| Crystal | Symmetry | Case | Functional | Remark | Result |
|---|---|---|---|---|---|
| low-density a-InGaZnO$_{4}$ (ρ = 5.24 g/cm³) | - | In atom (bonded to 5 O at 2.08 to 2.23 Å), melt-quench model no. 5, without defects | HSE06 on r²SCAN geometries | such values missed their lab check, which had only other elements; a learned potential made the glass | quadrupole coupling C_Q of ¹¹⁵In 165 MHz |
| Mg$_{2}$Ga | P-62c, No. 190 | r²SCAN geometry | r²SCAN with spin–orbit coupling + Boltzmann transport with a constant relaxation time | the same calculation in r2SCAN missed its lab check on Hall coefficients for a constant mean free path | ordinary weak-field Hall coefficient at 295 K (negative if electron-like) (field along a) 1.55 ×10⁻¹⁰ m³/C; ordinary weak-field Hall coefficient at 295 K (negative if electron-like) (field along c) 4.10 ×10⁻¹⁰ m³/C; ordinary weak-field Hall coefficient at 295 K (negative if electron-like) (averaged over directions) 2.40 ×10⁻¹⁰ m³/C |
| protolytic ligand substitution of RhCl(CO)$_{2}$(g) with CH$_{3}$CH(CH$_{3}$)OH(g) that produces Rh(CH$_{3}$CH(CH$_{3}$)O)(CO)$_{2}$(g) and releases HCl(g) | - | - | transition-state theory with Eckart tunneling on CCSD(T)//ωB97X-D3(BJ) | the same calculation in ωB97M-V missed its lab check on rates; its basis overbinds saddles with such heavy atoms, so the barrier is probably too low | log10 of the rate constant in cm³ molecule⁻¹ s⁻¹ (100 °C, high-pressure limit) -19.1; log10 of the rate constant in cm³ molecule⁻¹ s⁻¹ (200 °C, high-pressure limit) -18.5; log10 of the rate constant in cm³ molecule⁻¹ s⁻¹ (300 °C, high-pressure limit) -18.0; log10 of the rate constant in cm³ molecule⁻¹ s⁻¹ (400 °C, high-pressure limit) -17.7 |
| N at the Σ13 (320) symmetric tilt grain boundary about [001] in fcc Cu | - | 1 solute atom per 0.69 nm² | RPBE | only its sign in r2SCAN was checked against measurements | Rice-Wang change in the work of separation per solute atom (negative if embrittling) (solute at its most stable site on either fracture surface) -0.50 eV |
| gas-phase dissociation SeH(SiMe3) → SeH + SiMe3 | - | - | r²SCAN-D4//ωB97X-D3(BJ) | not checked against measurements | bond dissociation energy at 0 K 3.41 eV |
| H-loss channel forming AlH$_{2}$⁻ in DEA to gaseous AlH$_{3}$ | - | - | PBE0-D3(BJ)//ωB97X-D3(BJ) | not checked against measurements | thermochemical threshold energy at 0 K 2.38 eV |
| amorphous Si2N2O with 1.7 NH2, 3.4 OH and 3.4 NH per nm² | - | HfCl4 adsorbed on a full inhibitor layer of (dimethylamino)trimethylsilane (bound by SiMe3(NMe2) + H* → SiC3H9* + C2H7N; 2.5 per nm²), less one molecule per cell,, 1.18 nm² cell, gas at 10 Pa | transition-state theory on HSE06-D3(BJ)//r²SCAN+rVV10 | not checked against measurements; one patch of a glass that a learned potential made; the slab has a lower form; with estimated vibrations | log10 of the equilibrium fractional coverage by the intact molecule, ignoring reactions (250 °C) -2.8 |
| step in which adsorbed CCHCHCHCCC and adsorbed O react to give adsorbed CCCHCHCCC and adsorbed OH on Mo(110) | - | - | r²SCAN+rVV10//rev-vdW-DF2 | the same calculation in rev-vdW-DF2 missed its lab check; the barrier may be far too high, as the path may not begin at the reactant's lowest pose | activation barrier from the separately adsorbed reactants 1.94 eV |
| transition state of the gas-phase ligand exchange Pt(MeCp)(CH3)3 + AlH3 → PtH(MeCp)(CH3)2 + AlH2(CH3) | - | step 2 of 2 along the singlet reaction coordinate | ωB97X-D3(BJ) | - | Pt-C distance (bond that the reaction breaks) 2.74 Å; Pt-C Mayer bond order (bond that the reaction breaks) 0.19; Al-H distance (bond that the reaction breaks) 1.84 Å; Al-H Mayer bond order (bond that the reaction breaks) 0.30; Pt-H distance (bond that the reaction forms) 1.62 Å; Pt-H Mayer bond order (bond that the reaction forms) 0.55 |
| splitting of a free FSO$_{3}$H molecule into neutral HOSFO and O fragments | - | parent molecule: fluorosulfonic acid | PBE0-D3(BJ)//ωB97X-D3(BJ) | not checked against measurements | bond dissociation energy at 0 K 4.33 eV |
| clean Pt(111) surface | - | reaction MoCp2H2 → MoH(C5H5)2* + H* (MoCp2H2 = bis(cyclopentadienyl)dihydridomolybdenum), 1.07 nm² surface unit cell | r²SCAN+rVV10 | not checked against measurements; its electronic state is in doubt | reaction energy (from the separated reactants to the adsorbed products) -2.52 eV |
| polar orthorhombic (Pca21) Hf0.5Zr0.5O2 with Ce on 3.12% of the cation sites | - | stress-free, one quasi-random Zr16Hf15CeO64 cell, uniform polarization reversal with oxygen crossing the cation planes, through Pbcm | r²SCAN+rVV10 | this method missed its lab check; real films switch at far lower fields | intrinsic coercive field from the path's steepest slope (forward) 15.1 MV/cm; intrinsic coercive field from the path's steepest slope (backward) 15.1 MV/cm |
| lone antimony atom on a free-standing one-layer 1H-WSe$_{2}$ membrane with one vacant Se column (two Se atoms missing) | - | initial adsorption site, periodic layer of 79 atoms per supercell | r²SCAN+rVV10 | - | highest filled level relative to the vacuum (on the atom's side) -5.21 eV; lowest empty level relative to the vacuum (on the atom's side) -4.92 eV |
| HfCl$_{4}$/rutile SnO$_{2}$(110), hydroxylated (terminal OH: 4.7 nm⁻², bridging OH: 4.7 nm⁻²) | - | intact molecule, surface coverage 0.78 nm^-2 | r²SCAN+rVV10 | - | net Bader charge on the adsorbate -0.05 e; vacuum level shift on adsorption 1.30 eV |
| the product complex of the gas-phase silylation Cu(P(CH3)3)(acac) + SiH4 → Cu(P(CH3)3)(SiH3) + Hacac | - | singlet; Hacac: acetylacetone (enol), acac: acetylacetonate | r²SCAN-D4//ωB97X-D3(BJ) | not checked against measurements | enthalpy at 298 K relative to the separated reactants 53.0 kJ/mol |
| splitting of SiClCH3* into CH3* and SiCl* on the tetragonal MoSi2(112) surface with silicon as the outermost layer | - | - | harmonic transition-state theory on rev-vdW-DF2 | this method missed its lab check on barriers; the surface itself rearranges | log10 of the backward rate constant in s⁻¹ (300 °C, per site at unit coverages) 0.6 |
| ZB indium phosphide | - | $\mathrm{C_{In}}$, uncharged, unpaired electrons: 1, C shifted off its ideal site | r2SCAN | - | displacement of C from the lattice site 0.74 Å |
| monoclinic (P21/c) ZrO2 | - | clamped to the polar phase's (001) plane at +3% biaxial strain, in its own lowest orientation | PBEsol | not checked against measurements | mean static permittivity (at fixed strain) 20.9; static permittivity normal to the film (at fixed strain, with its long axis in the film's plane and its twofold axis in the film's plane) 23.2; mean optical permittivity 5.29; lowest principal static permittivity (at fixed strain) 17.7; middle principal static permittivity (at fixed strain) 21.8; highest principal static permittivity (at fixed strain) 23.3 |
| alpha-quartz SiO2 | P3221 | F on O's site next to Mg on Si's site, charge 0, spin 1/2, about C1 symmetry, nucleus: O with 1 Si at 1.56 Å and 1 Mg at 1.82 Å, 3.16 Å from the atom with the most spin | PBEsol on HSE06 geometries | HSE06, which gave the structure, may spread the hole too far | isotropic ¹⁷O hyperfine coupling a -3.15 MHz; axial ¹⁷O hyperfine coupling b (A∥ = a + 2b) -18.4 MHz; quadrupole coupling eQVzz/h of ¹⁷O -1.73 MHz; net spin on the atom (in its Voronoi cell) 0.126 electrons |
| phosphosilicate glass with one P to eight Si (modelled as Si32P4O74) | - | one NO molecule, at one cell's lowest site, centred 3.29 Å from the nearest atom of the undisturbed glass, closest contact O to O 3.08 Å, at rest | r²SCAN+rVV10 | the glass is a bond-switching model; the search can miss sites where the gas takes an electron or reacts | harmonic wavenumber of the guest with the glass held still (highest mode) 1990 cm-1; harmonic wavenumber of the guest with the glass held still (2nd highest mode) 90 cm-1; harmonic wavenumber of the guest with the glass held still (3rd highest mode) 80 cm-1; harmonic wavenumber of the guest with the glass held still (4th highest mode) 60 cm-1; harmonic wavenumber of the guest with the glass held still (5th highest mode) 60 cm-1; harmonic wavenumber of the guest with the glass held still (6th highest mode) 50 cm-1 |
| m-hafnium oxide | - | $\mathrm{Sn_{Hf}}$-$\mathrm{Si_{Hf}}$ complex, C1-symmetric defect with net charge -2 | HSE06 at r²SCAN's lattice | the structure may be metastable in r2SCAN | mean distance from Si to 3 O neighbours (for the defect's Si) 1.648 Å |
| substitutional hydrogen on an oxygen site (H_O) in amorphous In$_{2}$O$_{3}$ | - | - | DD-PBE0 | a learned potential made the glass; not checked against measurements | standard deviation over sites of the reaction energy per H of filling the vacancy from H2 gas (charge 0 when empty and +1 when filled, Fermi level at the conduction band minimum) 0.32 eV; standard deviation over sites of the reaction energy per H of filling the vacancy from H2 gas (charge +2 when empty and +1 when filled, Fermi level at the conduction band minimum) 0.36 eV |
| hydrogen-terminated silicon (100)-(2×1) with one hydrogen atom at each end of every dimer | - | band of the C-H stretch of CH2 bonded to C and N (the higher in wavenumber of 2 such; 2 modes per cell) at the reacting site after the step Si-H* + Hf(NEtMe)4 → Si-Hf(NEtMe)3* + HNEtMe, 1.2 nm² supercell | r²SCAN+rVV10 | the product may have lower forms | harmonic wavenumber (intensity-weighted mean) 3038 cm-1; anharmonic wavenumber (Morse estimate) 2901 cm-1; harmonic wavenumber with D in place of H 2246 cm-1 |
| the gas-phase dissociative ionization e⁻ + SeCl(OEt) → SeCl + OEt⁺ (rearranged) + 2 e⁻ | - | - | B2GP-PLYP-D3(BJ)//ωB97X-D3(BJ) | not checked against measurements | thermochemical threshold energy at 0 K 8.63 eV |